Relaxed structures from a DFT study of Mg on Ga's site next to Mg on Ga's site in GaN (P63mc)

They can include metastable forms and reference structures, such as a clean host or a free molecule. Learned potentials proposed many of the starting structures, and made any amorphous part.

A periodic cell (Ga148Mg2N150, charge -1, net moment 1 μB), relaxed in HSE06:
300
Lattice="15.9242 0 0 -7.9621 13.7908 0 0 0 15.534" pbc="T T T"
Ga -0.001 1.837 -0.002
Ga 3.181 1.842 0.001
Ga 9.556 1.845 0
Ga 12.74 1.838 0.001
Ga -1.599 4.592 -0.001
Ga 1.597 4.584 0.002
Ga 4.778 4.596 -0.001
Ga 11.143 4.592 0
Ga 0.012 7.291 0.028
Ga 3.189 7.353 0.001
Ga 6.371 7.355 -0.001
Ga 1.654 10.135 0.028
Ga 4.791 10.116 0.002
Ga 7.958 10.115 0.001
Ga 3.186 12.879 -0.001
Ga 6.371 12.873 -0.002
N -4.775 10.111 1.947
N -3.181 12.871 1.947
N 0.001 1.837 1.954
N 3.185 1.837 1.955
N 6.371 1.839 1.951
N 9.557 1.841 1.955
N 12.741 1.838 1.955
N -1.592 4.591 1.955
N 1.595 4.591 1.957
N 4.778 4.596 1.954
N 7.962 4.597 1.953
N 11.147 4.594 1.955
N -3.185 7.347 1.951
N 0.006 7.338 1.975
N 3.187 7.354 1.958
N 6.371 7.355 1.954
N 9.554 7.354 1.951
N -1.571 10.101 1.992
N 1.61 10.117 1.974
N 4.784 10.114 1.957
N 7.963 10.114 1.955
N -6.368 12.871 1.95
N 0.006 12.876 1.951
N 3.19 12.874 1.955
N 6.372 12.872 1.954
Ga 1.594 0.916 2.587
Ga 4.78 0.913 2.583
Ga 7.963 0.917 2.584
Ga 11.148 0.921 2.589
Ga 14.333 0.919 2.589
Ga 0 3.675 2.59
Ga 3.188 3.673 2.591
Ga 6.371 3.675 2.587
Ga 9.555 3.677 2.589
Ga 12.739 3.676 2.589
Ga -1.599 6.432 2.592
Ga 1.6 6.428 2.6
Ga 4.78 6.434 2.59
Ga 7.965 6.436 2.587
Ga 11.149 6.436 2.584
Ga -3.166 9.195 2.574
Ga 0 9.194 2.592
Ga 3.195 9.191 2.599
Ga 6.375 9.194 2.591
Ga 9.562 9.194 2.583
Ga -4.77 11.948 2.577
Ga -1.584 11.935 2.574
Ga 1.593 11.959 2.592
Ga 4.78 11.953 2.59
Ga 7.966 11.952 2.586
N 1.592 0.919 4.541
N 4.778 0.92 4.538
N 7.963 0.921 4.54
N 11.148 0.92 4.543
N 14.332 0.919 4.543
N 0.001 3.676 4.543
N 3.186 3.677 4.544
N 6.37 3.678 4.541
N 9.554 3.678 4.543
N 12.739 3.676 4.543
N -1.591 6.434 4.546
N 4.779 6.435 4.543
N 7.962 6.435 4.541
N 11.146 6.434 4.54
N -3.186 9.19 4.541
N 6.371 9.193 4.544
N 9.554 9.193 4.538
N -4.777 11.952 4.535
N -1.59 11.955 4.541
N 1.595 11.952 4.546
N 4.779 11.952 4.543
N 7.962 11.952 4.541
N 1.596 6.432 4.55
N 0.012 9.187 4.552
N 3.19 9.192 4.55
Ga 0.001 1.838 5.178
Ga 3.186 1.837 5.175
Ga 6.37 1.838 5.174
Ga 9.554 1.839 5.177
Ga 12.74 1.839 5.179
Ga -1.592 4.596 5.179
Ga 1.593 4.594 5.181
Ga 4.778 4.596 5.178
Ga 7.962 4.597 5.177
Ga 11.147 4.597 5.177
Ga -3.186 7.356 5.175
Ga 0.002 7.355 5.185
Ga 3.187 7.354 5.183
Ga 6.371 7.355 5.178
Ga 9.556 7.355 5.174
Ga -4.774 10.112 5.17
Ga -1.588 10.111 5.167
Ga 1.593 10.112 5.184
Ga 4.78 10.114 5.181
Ga 7.965 10.113 5.175
Ga -6.367 12.87 5.173
Ga -3.182 12.869 5.17
Ga -0.001 12.871 5.175
Ga 3.186 12.871 5.179
Ga 6.371 12.871 5.178
N -0.001 1.839 7.131
N 3.183 1.84 7.128
N 6.369 1.841 7.127
N 9.554 1.84 7.129
N 12.739 1.839 7.131
N -1.593 4.595 7.13
N 1.591 4.596 7.132
N 4.777 4.598 7.131
N 7.961 4.598 7.13
N 11.146 4.596 7.129
N -3.187 7.353 7.126
N 0 7.357 7.137
N 3.185 7.355 7.133
N 6.369 7.355 7.131
N 9.553 7.355 7.127
N -4.781 10.114 7.123
N -1.592 10.113 7.126
N 1.591 10.113 7.137
N 4.777 10.114 7.132
N 7.96 10.114 7.128
N -6.372 12.873 7.126
N -3.187 12.874 7.123
N 0.001 12.874 7.126
N 3.186 12.873 7.13
N 6.369 12.872 7.131
Ga 1.592 0.919 7.766
Ga 4.777 0.92 7.762
Ga 7.961 0.919 7.765
Ga 11.146 0.92 7.767
Ga 14.331 0.92 7.768
Ga -0.001 3.678 7.77
Ga 3.184 3.678 7.768
Ga 6.369 3.677 7.767
Ga 9.554 3.678 7.766
Ga 12.739 3.678 7.767
Ga -1.594 6.436 7.767
Ga 1.591 6.437 7.771
Ga 4.776 6.436 7.77
Ga 7.962 6.436 7.767
Ga 11.146 6.437 7.765
Ga -3.186 9.195 7.76
Ga -0.005 9.196 7.786
Ga 3.183 9.195 7.771
Ga 6.369 9.195 7.768
Ga 9.554 9.194 7.762
Ga -4.778 11.952 7.76
Ga -1.594 11.952 7.76
Ga 1.591 11.953 7.767
Ga 4.776 11.953 7.77
Ga 7.962 11.952 7.766
N 1.59 0.921 9.717
N 4.774 0.927 9.711
N 7.96 0.925 9.715
N 11.146 0.922 9.718
N 14.33 0.92 9.72
N -0.002 3.679 9.721
N 3.184 3.68 9.718
N 6.368 3.68 9.719
N 9.552 3.679 9.717
N 12.737 3.677 9.718
N -1.598 6.432 9.712
N 1.594 6.435 9.718
N 4.776 6.436 9.722
N 7.959 6.436 9.719
N 11.141 6.434 9.715
N -3.198 9.192 9.705
N -0.009 9.199 9.742
N 3.187 9.193 9.718
N 6.367 9.194 9.718
N 9.546 9.193 9.711
N -4.783 11.955 9.709
N -1.597 11.965 9.705
N 1.593 11.959 9.712
N 4.775 11.953 9.721
N 7.959 11.953 9.717
Ga -4.785 10.115 10.35
Ga -3.19 12.877 10.35
Ga -0.001 1.841 10.357
Ga 3.183 1.841 10.355
Ga 6.368 1.839 10.355
Ga 9.552 1.84 10.355
Ga 12.737 1.84 10.357
Ga -1.596 4.6 10.36
Ga 1.591 4.599 10.36
Ga 4.775 4.598 10.357
Ga 7.961 4.598 10.355
Ga 11.145 4.599 10.355
Ga -0.005 7.346 10.375
Ga -3.187 7.356 10.352
Ga 3.181 7.357 10.361
Ga 6.368 7.356 10.357
Ga 9.553 7.357 10.355
Ga -1.62 10.129 10.374
Ga 1.597 10.122 10.375
Ga 4.775 10.113 10.36
Ga 7.959 10.114 10.355
Ga -6.371 12.872 10.355
Ga -0.002 12.872 10.352
Ga 3.181 12.873 10.36
Ga 6.368 12.872 10.357
N -0.003 1.838 12.309
N 3.178 1.845 12.305
N 6.368 1.844 12.307
N 9.554 1.844 12.307
N 12.738 1.839 12.308
N -1.604 4.579 12.311
N 1.599 4.582 12.31
N 4.778 4.598 12.31
N 7.96 4.598 12.308
N 11.142 4.595 12.307
N -3.191 7.345 12.296
N -0.004 7.274 12.301
N 3.185 7.355 12.314
N 6.369 7.354 12.31
N 9.549 7.354 12.307
N -4.82 10.121 12.291
N 4.794 10.115 12.31
N 7.953 10.116 12.305
N -1.702 10.176 12.29
N 1.661 10.157 12.301
N -6.379 12.877 12.306
N -3.213 12.904 12.291
N 0.005 12.882 12.296
N 3.194 12.89 12.31
N 6.369 12.874 12.309
Ga 1.591 0.921 12.943
Ga 4.77 0.929 12.944
Ga 7.961 0.918 12.944
Ga 11.146 0.926 12.945
Ga 14.33 0.921 12.943
Ga -0.003 3.679 12.942
Ga 3.185 3.676 12.945
Ga 6.369 3.678 12.944
Ga 9.552 3.679 12.944
Ga 12.733 3.675 12.945
Ga -1.592 6.43 12.94
Ga 1.582 6.429 12.937
Ga 4.774 6.438 12.945
Ga 7.961 6.436 12.944
Ga 11.147 6.437 12.944
Ga -3.22 9.2 12.936
Mg -0.039 9.217 12.862
Ga 3.185 9.206 12.937
Ga 6.371 9.194 12.945
Ga 9.542 9.196 12.944
Ga -4.78 11.953 12.936
Ga -1.615 11.979 12.936
Ga 1.598 11.954 12.94
Ga 4.775 11.954 12.942
Ga 7.96 11.953 12.943
N 1.59 0.921 14.898
N 4.766 0.944 14.896
N 7.974 0.942 14.896
N 11.149 0.925 14.9
N 14.331 0.92 14.898
N -0.001 3.675 14.9
N 3.187 3.678 14.899
N 6.37 3.682 14.898
N 9.553 3.679 14.898
N 12.735 3.673 14.9
N -1.596 6.426 14.903
N 1.608 6.415 14.901
N 4.78 6.434 14.9
N 7.958 6.434 14.898
N 11.133 6.414 14.896
N -3.277 9.139 14.856
N 3.211 9.19 14.9
N 6.37 9.192 14.899
N 9.527 9.191 14.896
N -4.779 11.953 14.892
N 1.599 11.96 14.903
N 4.779 11.954 14.9
N 7.96 11.953 14.898
N -1.591 12.059 14.856
N 0.117 9.126 14.99
Ga 6.37 1.839 15.527
Ga 7.962 4.597 15.532
Ga -3.201 7.358 15.52
Ga 9.554 7.354 15.527
Ga -4.784 10.099 15.517
Mg -1.654 10.149 15.471
Ga -6.365 12.869 15.528
Ga -3.176 12.884 15.517
Ga -0.011 12.883 15.52

A periodic cell (Ga148Mg2N150, charge -2), relaxed in HSE06:
300
Lattice="15.9242 0 0 -7.9621 13.7908 0 0 0 15.534" pbc="T T T"
Ga 3.192 1.829 0.005
Ga 6.372 1.836 0.004
Ga 9.551 1.838 0.003
Ga 4.768 4.593 0.002
Ga 7.961 4.596 0.002
Ga 11.153 4.593 0.001
Ga -3.186 7.357 0.003
Ga 3.186 7.356 0.003
Ga 6.369 7.355 0.002
Ga 9.554 7.356 0.002
Ga -4.775 10.112 0.004
Ga -1.594 10.113 0
Ga 1.593 10.112 0
Ga 4.776 10.11 0.003
Ga 7.961 10.122 0.002
Ga -6.358 12.869 0.005
Ga -0.001 12.872 0
N 3.27 1.884 1.921
N -6.367 12.774 1.921
N 6.394 1.839 1.955
N 9.551 1.839 1.956
N 12.709 1.838 1.954
N -0.075 1.882 2.004
N -1.608 4.623 1.954
N 1.593 4.604 1.954
N 4.788 4.616 1.954
N 7.963 4.599 1.955
N 11.142 4.599 1.955
N -3.188 7.357 1.956
N 0 7.359 1.954
N 3.185 7.359 1.957
N 6.37 7.355 1.955
N 9.553 7.352 1.955
N -4.766 10.091 1.955
N -1.59 10.112 1.955
N 1.592 10.113 1.954
N 4.773 10.11 1.957
N 7.951 10.093 1.954
N -3.181 12.869 1.951
N 0.002 12.869 1.955
N 3.181 12.868 1.954
N 6.363 12.866 1.954
Mg 1.584 0.923 2.566
Ga 4.773 0.934 2.576
Ga 7.965 0.919 2.59
Ga 11.145 0.92 2.587
Ga 14.346 0.944 2.58
Ga -0.014 3.652 2.58
Ga 3.188 3.666 2.573
Ga 6.365 3.676 2.583
Ga 9.555 3.677 2.587
Ga 12.746 3.673 2.578
Ga -1.595 6.436 2.587
Ga 1.591 6.426 2.585
Ga 4.777 6.438 2.589
Ga 7.961 6.436 2.588
Ga 11.147 6.435 2.587
Ga -3.183 9.19 2.59
Ga 0 9.192 2.587
Ga 3.184 9.194 2.59
Ga 6.367 9.192 2.589
Ga 9.553 9.197 2.583
Ga -4.792 11.948 2.576
Ga -1.599 11.955 2.585
Ga 1.593 11.952 2.587
Ga 4.785 11.957 2.585
Ga 7.973 11.955 2.573
N 4.784 0.919 4.542
N 7.963 0.918 4.546
N 11.139 0.918 4.546
N 3.187 3.682 4.542
N 6.371 3.678 4.542
N 9.553 3.678 4.543
N 12.737 3.679 4.542
N -1.595 6.442 4.546
N 1.593 6.441 4.544
N 4.778 6.439 4.545
N 7.961 6.436 4.544
N 11.145 6.436 4.543
N -3.183 9.193 4.546
N 0 9.195 4.543
N 3.183 9.194 4.545
N 6.367 9.191 4.545
N 9.554 9.192 4.542
N -4.775 11.946 4.542
N 4.773 11.948 4.544
N 7.959 11.947 4.542
N -1.591 11.951 4.543
N 1.591 11.951 4.543
N 1.599 0.915 4.629
N 14.314 0.913 4.559
N -0.004 3.695 4.559
Ga 0.01 1.833 5.151
Ga 3.171 1.831 5.173
Ga 6.365 1.837 5.173
Ga 9.554 1.838 5.177
Ga 12.741 1.836 5.175
Ga -1.59 4.596 5.175
Ga 1.591 4.592 5.171
Ga 4.771 4.594 5.172
Ga 7.96 4.596 5.175
Ga 11.149 4.595 5.173
Ga -3.185 7.355 5.177
Ga 0 7.353 5.175
Ga 3.183 7.354 5.176
Ga 6.368 7.355 5.178
Ga 9.554 7.357 5.175
Ga -4.778 10.118 5.173
Ga -1.593 10.114 5.176
Ga 1.591 10.113 5.177
Ga 4.777 10.114 5.176
Ga 7.962 10.119 5.172
Ga -6.37 12.886 5.174
Ga -3.191 12.874 5.168
Ga -0.002 12.871 5.176
Ga 3.186 12.871 5.175
Ga 6.372 12.874 5.171
N -0.01 1.844 7.133
N 3.196 1.845 7.143
N 6.373 1.839 7.131
N 9.553 1.84 7.132
N 12.732 1.84 7.134
N -1.598 4.601 7.134
N 1.594 4.6 7.133
N 4.78 4.6 7.129
N 7.962 4.597 7.131
N 11.144 4.598 7.129
N -3.187 7.355 7.132
N -0.001 7.357 7.131
N 3.185 7.356 7.131
N 6.37 7.354 7.133
N 9.554 7.354 7.131
N -4.777 10.109 7.131
N -1.592 10.113 7.132
N 1.592 10.113 7.132
N 4.776 10.111 7.131
N 7.96 10.108 7.129
N -6.37 12.858 7.143
N -3.184 12.87 7.129
N 0 12.87 7.132
N 3.182 12.87 7.131
N 6.368 12.868 7.133
Ga 1.588 0.921 7.743
Ga 4.776 0.92 7.764
Ga 7.961 0.92 7.765
Ga 11.147 0.919 7.765
Ga 14.334 0.922 7.761
Ga -0.002 3.673 7.761
Ga 3.186 3.677 7.764
Ga 6.368 3.677 7.764
Ga 9.554 3.678 7.766
Ga 12.738 3.678 7.763
Ga -1.593 6.435 7.765
Ga 1.592 6.433 7.764
Ga 4.777 6.435 7.765
Ga 7.962 6.435 7.766
Ga 11.146 6.435 7.766
Ga -3.186 9.194 7.765
Ga -0.001 9.193 7.767
Ga 3.185 9.193 7.767
Ga 6.37 9.194 7.765
Ga 9.554 9.195 7.764
Ga -4.779 11.952 7.764
Ga -1.595 11.953 7.765
Ga 1.592 11.952 7.767
Ga 4.778 11.953 7.764
Ga 7.962 11.951 7.764
N 1.591 0.919 9.707
N 4.782 0.917 9.717
N 7.963 0.918 9.719
N 11.144 0.917 9.717
N 14.33 0.919 9.716
N -0.001 3.679 9.716
N 3.187 3.681 9.715
N 6.371 3.678 9.718
N 9.554 3.678 9.719
N 12.736 3.679 9.714
N -1.593 6.439 9.717
N 1.592 6.44 9.716
N 4.777 6.437 9.719
N 7.962 6.435 9.72
N 11.146 6.435 9.719
N -3.184 9.193 9.719
N 0 9.194 9.721
N 3.184 9.194 9.72
N 6.369 9.192 9.719
N 9.554 9.192 9.718
N -4.774 11.949 9.717
N 4.773 11.95 9.716
N 7.96 11.947 9.715
N -1.591 11.95 9.718
N 1.592 11.951 9.72
Ga 3.181 1.837 10.348
Ga -6.371 12.874 10.348
Ga 0.002 1.837 10.364
Ga 6.368 1.838 10.356
Ga 9.555 1.838 10.357
Ga 12.74 1.839 10.353
Ga -1.593 4.595 10.353
Ga 1.592 4.596 10.351
Ga 4.775 4.596 10.357
Ga 7.961 4.596 10.358
Ga 11.148 4.596 10.358
Ga -3.184 7.354 10.357
Ga 0 7.353 10.358
Ga 3.183 7.354 10.357
Ga 6.368 7.355 10.357
Ga 9.555 7.356 10.358
Ga -4.778 10.114 10.356
Ga -1.593 10.113 10.357
Ga 1.592 10.113 10.358
Ga 4.777 10.114 10.357
Ga 7.962 10.115 10.357
Ga -3.186 12.871 10.355
Ga -0.001 12.871 10.357
Ga 3.186 12.872 10.358
Ga 6.37 12.871 10.351
N 0.001 1.837 12.311
N 3.192 1.842 12.292
N 6.374 1.84 12.304
N 9.553 1.839 12.307
N 12.731 1.843 12.295
N -1.601 4.602 12.295
N 1.599 4.603 12.292
N 4.781 4.599 12.306
N 7.962 4.597 12.309
N 11.145 4.598 12.309
N -3.186 7.355 12.307
N 0 7.355 12.308
N 3.186 7.356 12.307
N 6.37 7.354 12.308
N 9.554 7.354 12.309
N -4.777 10.108 12.304
N -1.592 10.112 12.308
N 1.592 10.113 12.31
N 4.776 10.111 12.307
N 7.962 10.108 12.306
N -6.369 12.863 12.292
N -3.183 12.87 12.303
N 0 12.871 12.308
N 3.185 12.871 12.308
N 6.367 12.862 12.292
Ga 4.775 0.921 12.945
Ga 7.962 0.92 12.947
Ga 11.15 0.922 12.95
Ga 3.18 3.675 12.943
Ga 6.367 3.676 12.948
Ga 9.555 3.677 12.948
Ga 12.744 3.674 12.948
Ga -1.593 6.431 12.95
Ga 4.776 6.434 12.947
Ga 7.962 6.435 12.947
Ga 11.148 6.435 12.948
Ga -3.186 9.193 12.947
Ga -0.001 9.191 12.948
Ga 3.186 9.193 12.948
Ga 6.37 9.195 12.947
Ga 9.554 9.196 12.948
Ga -4.78 11.953 12.945
Ga -1.595 11.953 12.948
Ga 1.594 11.953 12.948
Ga 7.962 11.956 12.943
Ga 1.604 0.912 12.969
Ga 14.324 0.913 12.957
Ga 0.001 3.687 12.957
Ga 1.593 6.43 12.95
Ga 4.782 11.953 12.95
N 1.677 0.87 14.873
N 4.808 0.915 14.885
N 7.965 0.918 14.897
N 11.124 0.919 14.897
N 14.248 0.871 14.859
N 3.187 3.686 14.885
N 6.371 3.679 14.899
N 9.552 3.679 14.899
N 12.737 3.678 14.897
N 0 3.774 14.859
N 4.78 6.438 14.898
N 7.962 6.435 14.899
N 11.144 6.436 14.899
N -1.603 6.455 14.897
N 1.603 6.455 14.898
N -3.183 9.191 14.897
N 0 9.196 14.899
N 3.184 9.193 14.899
N 6.369 9.19 14.898
N 9.554 9.191 14.899
N -4.758 11.927 14.885
N -1.588 11.949 14.898
N 1.59 11.95 14.899
N 4.765 11.932 14.898
N 7.956 11.945 14.885
Mg -0.003 1.84 15.53
Ga 12.745 1.823 15.531
Ga -1.576 4.599 15.531
Ga 1.579 4.596 15.528
Ga 0 7.351 15.532
Ga -3.19 12.874 15.53
Ga 3.188 12.873 15.532
Ga 6.364 12.882 15.528

A periodic cell (Ga148Mg2N150, charge -1, net moment 1 μB), relaxed in DD-r2SCAN (18.4% exact exchange):
300
Lattice="15.8551 0 0 -7.9275 13.7309 0 0 0 15.4707" pbc="T T T"
Ga 3.167 1.834 0.001
Ga 9.515 1.837 0
Ga 12.684 1.83 0.001
Ga -1.592 4.571 -0.001
Ga 1.59 4.563 0.002
Ga 4.757 4.576 -0.001
Ga 11.094 4.572 0
Ga 0.011 7.254 0.029
Ga 3.175 7.321 0.001
Ga 6.343 7.322 -0.001
Ga 1.651 10.094 0.029
Ga 4.77 10.072 0.002
Ga 7.923 10.071 0.001
Ga 3.172 12.824 -0.001
N 0 1.829 1.945
N 3.171 1.829 1.947
N 6.343 1.832 1.942
N 9.515 1.833 1.947
N 12.686 1.83 1.947
N -1.586 4.571 1.947
N 1.588 4.571 1.948
N 4.757 4.576 1.946
N 7.928 4.577 1.945
N 11.098 4.574 1.947
N -3.172 7.315 1.942
N 3.173 7.322 1.949
N 6.343 7.323 1.946
N 9.512 7.322 1.942
N -4.755 10.067 1.939
N 4.763 10.07 1.948
N 7.928 10.07 1.947
N -6.341 12.815 1.942
N -3.168 12.815 1.939
N 0.006 12.82 1.942
N 3.176 12.818 1.947
N 6.344 12.816 1.945
N 0.005 7.306 1.966
N -1.565 10.057 1.98
N 1.603 10.073 1.966
Ga 1.587 0.912 2.576
Ga 4.759 0.909 2.572
Ga 7.927 0.913 2.574
Ga 11.099 0.917 2.579
Ga 14.271 0.915 2.578
Ga 0 3.659 2.579
Ga 3.173 3.657 2.58
Ga 6.343 3.659 2.576
Ga 9.513 3.661 2.579
Ga 12.683 3.66 2.579
Ga -1.593 6.404 2.582
Ga 1.593 6.4 2.589
Ga 4.759 6.406 2.579
Ga 7.93 6.408 2.576
Ga 11.1 6.408 2.574
Ga -3.152 9.156 2.563
Ga -0.001 9.154 2.581
Ga 3.181 9.151 2.589
Ga 6.347 9.154 2.58
Ga 9.52 9.154 2.572
Ga -4.75 11.896 2.566
Ga -1.578 11.882 2.563
Ga 1.585 11.908 2.582
Ga 4.758 11.901 2.579
Ga 7.931 11.9 2.576
N 1.585 0.915 4.522
N 4.757 0.916 4.519
N 7.928 0.917 4.521
N 11.099 0.916 4.524
N 14.27 0.915 4.524
N 0 3.66 4.524
N 3.172 3.661 4.525
N 6.342 3.662 4.522
N 9.512 3.662 4.524
N 12.684 3.66 4.524
N -1.585 6.406 4.527
N 1.589 6.404 4.531
N 4.758 6.407 4.524
N 7.927 6.407 4.522
N 11.097 6.406 4.521
N 0.011 9.147 4.532
N -3.173 9.15 4.521
N 3.176 9.152 4.531
N 6.343 9.153 4.525
N 9.512 9.153 4.519
N -4.757 11.9 4.516
N -1.583 11.903 4.521
N 1.588 11.9 4.527
N 4.758 11.9 4.524
N 7.927 11.9 4.522
Ga -4.754 10.068 5.148
Ga -1.582 10.067 5.145
Ga -3.169 12.813 5.148
Ga 0 1.83 5.157
Ga 3.172 1.829 5.154
Ga 6.342 1.83 5.153
Ga 9.512 1.831 5.156
Ga 12.684 1.831 5.158
Ga -1.586 4.576 5.158
Ga 1.586 4.574 5.16
Ga 4.757 4.576 5.157
Ga 7.927 4.577 5.156
Ga 11.098 4.577 5.156
Ga -3.172 7.324 5.153
Ga 0.001 7.323 5.163
Ga 3.173 7.322 5.162
Ga 6.343 7.323 5.157
Ga 9.514 7.323 5.153
Ga 1.586 10.068 5.163
Ga 4.759 10.07 5.16
Ga 7.93 10.069 5.154
Ga -6.339 12.814 5.152
Ga -0.002 12.816 5.153
Ga 3.171 12.816 5.158
Ga 6.343 12.815 5.157
N -0.001 1.831 7.102
N 3.169 1.832 7.098
N 6.341 1.833 7.097
N 9.513 1.832 7.099
N 12.683 1.831 7.101
N -1.586 4.575 7.1
N 1.584 4.576 7.103
N 4.756 4.578 7.101
N 7.926 4.578 7.1
N 11.097 4.576 7.099
N -3.173 7.321 7.097
N -0.001 7.325 7.107
N 3.171 7.323 7.104
N 6.341 7.323 7.101
N 9.511 7.323 7.097
N -4.76 10.07 7.093
N -1.585 10.069 7.096
N 1.584 10.069 7.107
N 4.756 10.071 7.103
N 7.925 10.07 7.098
N -6.345 12.817 7.097
N -3.174 12.818 7.093
N 0 12.818 7.097
N 3.172 12.817 7.1
N 6.341 12.816 7.102
Ga 1.585 0.915 7.734
Ga 4.755 0.916 7.73
Ga 7.926 0.915 7.733
Ga 11.097 0.916 7.736
Ga 14.268 0.916 7.736
Ga -0.002 3.662 7.738
Ga 3.17 3.662 7.736
Ga 6.341 3.661 7.735
Ga 9.512 3.662 7.735
Ga 12.683 3.662 7.736
Ga -1.587 6.408 7.735
Ga 1.584 6.409 7.74
Ga 4.755 6.408 7.739
Ga 7.927 6.409 7.735
Ga 11.097 6.409 7.733
Ga -3.173 9.155 7.728
Ga 3.169 9.155 7.74
Ga 6.341 9.155 7.736
Ga 9.512 9.154 7.73
Ga -4.757 11.9 7.729
Ga -1.587 11.901 7.728
Ga 1.584 11.901 7.735
Ga 4.755 11.901 7.738
Ga 7.927 11.9 7.734
Ga -0.005 9.156 7.754
N 1.583 0.917 9.677
N 4.753 0.923 9.671
N 7.926 0.921 9.675
N 11.097 0.918 9.678
N 14.268 0.916 9.68
N -0.003 3.663 9.681
N 3.17 3.663 9.678
N 6.34 3.664 9.679
N 9.51 3.663 9.677
N 12.681 3.661 9.678
N -1.592 6.404 9.672
N 1.587 6.407 9.678
N 4.755 6.408 9.682
N 7.925 6.408 9.679
N 11.092 6.406 9.675
N -3.185 9.152 9.664
N -0.009 9.159 9.702
N 3.173 9.153 9.678
N 6.339 9.154 9.678
N 9.504 9.153 9.671
N -4.762 11.903 9.669
N -1.591 11.913 9.664
N 1.585 11.907 9.672
N 4.754 11.901 9.681
N 7.924 11.901 9.677
Ga -0.002 1.832 10.315
Ga 3.169 1.833 10.312
Ga 6.34 1.831 10.313
Ga 9.51 1.832 10.313
Ga 12.681 1.832 10.315
Ga -1.59 4.58 10.318
Ga 1.584 4.579 10.318
Ga 4.754 4.578 10.315
Ga 7.926 4.578 10.313
Ga 11.096 4.579 10.313
Ga -3.173 7.324 10.31
Ga -0.005 7.314 10.333
Ga 3.167 7.325 10.319
Ga 6.34 7.324 10.315
Ga 9.511 7.325 10.313
Ga -4.765 10.071 10.307
Ga -1.614 10.085 10.331
Ga 1.59 10.078 10.333
Ga 4.754 10.069 10.318
Ga 7.924 10.07 10.312
Ga -6.343 12.816 10.313
Ga -3.176 12.821 10.307
Ga -0.002 12.816 10.31
Ga 3.166 12.817 10.318
Ga 6.339 12.816 10.315
N -3.178 7.313 12.245
N -4.799 10.077 12.24
N -1.697 10.133 12.238
N -3.199 12.848 12.24
N 0.005 12.826 12.245
N -0.003 1.83 12.259
N 3.164 1.837 12.254
N 6.34 1.835 12.256
N 9.512 1.836 12.256
N 12.683 1.831 12.258
N -1.598 4.56 12.26
N 1.592 4.562 12.259
N 4.757 4.578 12.259
N 7.925 4.578 12.257
N 11.093 4.575 12.256
N -0.004 7.242 12.25
N 3.171 7.323 12.263
N 6.341 7.322 12.259
N 9.508 7.322 12.256
N 1.654 10.113 12.25
N 4.773 10.071 12.259
N 7.918 10.072 12.254
N -6.351 12.821 12.255
N 3.18 12.834 12.26
N 6.341 12.818 12.259
Mg -0.04 9.177 12.807
Ga 1.584 0.917 12.89
Ga 4.749 0.925 12.892
Ga 7.927 0.915 12.891
Ga 11.097 0.922 12.892
Ga 14.267 0.917 12.891
Ga -0.003 3.663 12.89
Ga 3.171 3.66 12.892
Ga 6.341 3.662 12.892
Ga 9.511 3.663 12.892
Ga 12.678 3.659 12.892
Ga -1.585 6.402 12.887
Ga 1.575 6.401 12.884
Ga 4.753 6.41 12.892
Ga 7.926 6.408 12.892
Ga 11.099 6.408 12.891
Ga -3.207 9.159 12.883
Ga 3.171 9.166 12.884
Ga 6.343 9.154 12.892
Ga 9.501 9.156 12.892
Ga -4.759 11.901 12.883
Ga -1.608 11.928 12.883
Ga 1.59 11.903 12.887
Ga 4.753 11.902 12.89
Ga 7.925 11.901 12.89
N 1.583 0.917 14.836
N 4.745 0.94 14.835
N 7.939 0.938 14.835
N 11.101 0.921 14.838
N 14.268 0.916 14.837
N -0.002 3.659 14.839
N 3.173 3.662 14.838
N 6.342 3.666 14.837
N 9.511 3.663 14.836
N 12.68 3.656 14.838
N -1.59 6.397 14.842
N 1.601 6.387 14.839
N 4.759 6.406 14.839
N 7.924 6.406 14.837
N 11.084 6.386 14.835
N -3.265 9.098 14.794
N 3.197 9.15 14.839
N 6.343 9.152 14.838
N 9.485 9.151 14.835
N -4.759 11.901 14.831
N 1.592 11.909 14.842
N 4.758 11.902 14.839
N 7.925 11.902 14.836
N -1.584 12.009 14.794
N 0.119 9.085 14.929
Mg -1.649 10.106 15.406
Ga -0.001 1.829 15.469
Ga 6.342 1.831 15.464
Ga 7.927 4.577 15.469
Ga -3.187 7.326 15.457
Ga 9.513 7.322 15.464
Ga -4.764 10.055 15.454
Ga -6.338 12.813 15.465
Ga -3.163 12.829 15.454
Ga -0.011 12.828 15.457
Ga 6.343 12.817 15.469
